Computed values

Er5Sb3 (space group Pnma) / r2SCAN+rVV10 / free-carrier plasma energy without interband screening 1.45 eV / smallest principal value of unscreened ħω_p 1.34 eV / lowest-energy plasmon 15.02 eV / solar absorptivity of the opaque material 54 % / visible light transmittance of a 10 nm film 39 % / spectral extent of optical hyperbolicity 0.00 eV
CuCaTlCl4 (space group P21/m) / r2SCAN+rVV10 / energy above the convex hull 35 meV per atom / E_coh 3.70 eV/atom / volumetric mass density 4.34 g/cm3 / SOC-corrected formation energy -1.685 eV/atom
NiY10Sb5 (space group Pmc21) / r2SCAN+rVV10 / total spin magnetic moment with spin-orbit coupling 2.34 μB per formula unit
PuCu2S3 (space group P21/m) / HSE06 / computed band gap E_g 0.20 eV
Pt5Ni4Mo (space group P4/mmm) / r2SCAN / density of states at the Fermi level with spin-orbit coupling 0.97 per eV per atom
C15H11NOS2 (space group P-1) / r2SCAN+rVV10 / principal component of the electric field gradient at the oxygen site -14.8 ×10²¹ V/m² / electric field gradient asymmetry η at the oxygen nucleus 0.03 / modulus of the oxygen nuclear quadrupole coupling e²Qq/h 9.16 MHz / highest nuclear quadrupole resonance frequency of oxygen 2.75 MHz / principal component of the electric field gradient at the nitrogen site -8.32 ×10²¹ V/m² / electric field gradient asymmetry η at the nitrogen nucleus 0.20
ZnAgPd6 (space group C2/m) / r2SCAN / real part of the dielectric function at 633 nm -9.8 / absorptive part ε_2 of the complex permittivity for 633 nm light 21
Zr3Cu (space group Cmcm) / r2SCAN / reflectance at 450 nm 59 % / reflectance at 550 nm 59 % / reflectance at 633 nm 61 % / reflectance at 650 nm 61 %
InIBr2 (space group P-1) / r2SCAN+rVV10 / principal component of the electric field gradient at the indium site 0.83 ×10²¹ V/m² / electric field gradient asymmetry η at the indium nucleus 0.48 / modulus of the indium nuclear quadrupole coupling e²Qq/h 15.5 MHz / highest nuclear quadrupole resonance frequency of indium 2.53 MHz / principal component of the electric field gradient at the iodine site -46.0 ×10²¹ V/m² / electric field gradient asymmetry η at the iodine nucleus 0.36
FrKMnCl4 (space group P21/m) / r2SCAN+U+rVV10 shifted to the HSE06 gap / n (E ∥ b, λ = 589 nm) 1.68 / 589 nm index of refraction with vibration direction approximately normal to (100) 1.68 / n (λ = 589 nm, E at 3° to c) 1.70
Sn2Ga3AgCa3 (space group P-62m) / r2SCAN / reflectance at 450 nm 56 % / reflectance at 550 nm 65 % / reflectance at 633 nm 66 % / reflectance at 650 nm 65 %
Bi8Cu3La4 (space group P-4m2) / r2SCAN+rVV10 / d_NN(Cu–Bi) 2.67 Å / d_NN(La–Cu) 3.22 Å / d_NN(Bi–Bi) 3.23 Å
C14H11N5 (space group P-1) / r2SCAN+rVV10 / atomic volume 9.4 A^3/atom
Ag2PtCa4 (space group R-3m) / r2SCAN / Ca 3d partial density of states at the Fermi level per eV per Ca atom 0.54 / Pt 5d partial density of states at the Fermi level per eV per Pt atom 0.074 / Ag 4d partial density of states at the Fermi level per eV per Ag atom 0.019
Ag3Ca4Si (space group R-3m) / r2SCAN / principal component of the electric field gradient at the silicon site 0.00 ×10²¹ V/m²
PtCo4Zr (space group F-43m) / r2SCAN / principal component of the electric field gradient at the zirconium site 0.00 ×10²¹ V/m² / principal component of the electric field gradient at the cobalt site -3.85 ×10²¹ V/m² / electric field gradient asymmetry η at the cobalt nucleus 0.00 / modulus of the cobalt nuclear quadrupole coupling e²Qq/h 39.1 MHz / highest nuclear quadrupole resonance frequency of cobalt 8.39 MHz / principal component of the electric field gradient at the platinum site 0.00 ×10²¹ V/m²
LiPb2InO6 (space group R3) / r2SCAN / basal-plane hole effective mass 4.9 m_0 / m_h* along c 3.4 m_0
Ba2FeO4 (space group P21/c) / r2SCAN+U / principal component of the electric field gradient at the iron site 2.90 ×10²¹ V/m² / electric field gradient asymmetry η at the iron nucleus 0.14
Sn2Cu4Sr (space group I4/mcm) / r2SCAN / N(E_F) 0.29 per eV per atom
GaMn2BiS6 (space group P21/m) / r2SCAN / d(log moment)/d(log volume) 0.20
Ti7P2S2 (space group Imm2) / r2SCAN / N(E_F) 0.54 per eV per atom
Al3Ni2Mg2 (space group C2/m) / r2SCAN / L* value 80 / a* value -2 / CIE b* 2 / C*_ab 3
Ga3RhRu2Zr3 (space group P-62m) / r2SCAN / mean imaginary part of the interband dielectric function from 800 to 2500 nm 34
Al3Cu2IrZrHf2 (space group Amm2) / r2SCAN / free-carrier plasma frequency 3.09 eV / r.m.s. Fermi speed 3.04 ×10⁵ m/s / λ × ρ_0 17.1 ×10⁻¹⁶ Ω m² / plasma frequency along the direction where it is lowest 2.60 eV / largest principal value of ω_p 3.85 eV / product of resistivity and electron mean free path along the most favourable axis 12.4 ×10⁻¹⁶ Ω m²
CsIBr4 (space group C2/c) / r2SCAN+rVV10 shifted to the HSE06 gap / static refractive index n(0) 2.25 / ε_∞ 5.05 / real refractive index (589 nm) 2.48 / optical birefringence (λ → ∞) 0.427 / optical anisotropy Δn (589 nm) 0.564 / ν_d 6.2
silicon arsenide (SiAs) (space group Cmc21) / r2SCAN+rVV10 / stiffness coefficient c11 148 GPa / stiffness coefficient c12 22.9 GPa / stiffness coefficient c13 10.4 GPa / stiffness coefficient c22 113 GPa / stiffness coefficient c23 14.9 GPa / stiffness coefficient c33 26.6 GPa
LiSbPo2 (space group C2/c) / r2SCAN+rVV10 / modulus of the antimony nuclear quadrupole coupling e²Qq/h 130 MHz / highest nuclear quadrupole resonance frequency of antimony 37.8 MHz / principal component of the electric field gradient at the polonium site 94.5 ×10²¹ V/m² / electric field gradient asymmetry η at the polonium nucleus 0.85
UTl5Te4 (space group C2/m) / r2SCAN+rVV10 / occupation n_6s per Tl atom 1.7 / occupied Tl 6s band centre relative to E_F -5.84 eV / occupation n_6p per Tl atom 1.2 / occupation n_6d per U atom 2.1 / occupation n_5f per U atom 3.1 / occupied U 5f band centre relative to E_F -0.52 eV
Nb4GeB (space group P4/mcc) / r2SCAN / mean imaginary part of the interband dielectric function from 800 to 2500 nm 42
MnHg2Cs3Cl9 (space group R-3m) / HSE06 / computed band gap E_g 2.23 eV
Tl2CeBr6 (space group R-3) / r2SCAN+rVV10 / computed SOC-corrected minimum direct gap 1.26 eV
Fe2Si (space group P4/mmm) / r2SCAN / d_NN(Fe–Si) 2.37 Å / d_NN(Fe–Fe) 2.44 Å